{"formula": "AgCuO2 (010) surface", "sg": "P2_1/c, monoclinic", "case": "film 8.2 angstroms in thickness", "xc": "r2SCAN+D4+SOC", "remark": "doubtful: it includes the strain energy of another functional's geometry", "surface energy per unit area [J/m²]": 1.5}
{"formula": "Hf2TaNb3C6", "sg": "P-3m1", "case": "neutral Ta-on-Hf antisite, 36-atom cell, from the pure elements", "xc": "TM", "remark": "doubtful: it includes the strain energy of another functional's geometry", "ΔEf [eV]": 0.9}
{"formula": "La3ScO6 (010) surface", "sg": "Amm2, orthorhombic", "case": "film 18.7 angstroms in thickness", "xc": "LDA", "EA [eV]": 2.1}
{"formula": "pyrite-type SnO2", "case": "Pb_{Sn} center, site fraction 1/8", "xc": "r2SCAN", "a-axis length [Å]": 5.133, "avg. dopant–NN distance (6 neighbors) [Å]": 2.167, "relative change in mean atomic volume [%]": 1.898}
{"formula": "Cs2CaF4 (001) surface", "sg": "I4/mmm, tetragonal", "case": "film 22.1 angstroms in thickness", "xc": "PBEsol", "EA [eV]": 0.6}
{"formula": "Cs2PdI2Cl4", "sg": "I4/mmm", "case": "(100) surface, 4.0 Å film", "xc": "HSE06", "computed lowest direct band-gap energy E_dir [eV]": 2.321}
{"formula": "NpSeO5", "sg": "P21/m", "xc": "PBEsol+SOC", "largest atomic spin magnetic moment [μB]": 0.814, "maximum absolute local orbital moment [μB]": 1.171}
{"formula": "B2 PdCu", "sg": "Pm-3m, cubic", "xc": "HSE06", "remark": "doubtful: the average over energy may be far from the value at the Fermi level itself, and can even change the other way", "DOS near EF (about ±0.4 eV) [states/eV per atom]": 0.421}